| compound | system | theory | remark | thermochemical threshold energy at 0 K [eV] |
|---|---|---|---|---|
| gas-phase dissociative ionization e⁻ + Co(CO)2(NO)(CNMe) → Co(CO)(NO)(CNMe) + CO⁺ + 2 e⁻ | CNMe: methyl isocyanide | B2GP-PLYP-D3(BJ)//ωB97X-D3(BJ) | not checked against measurements | 15.57 |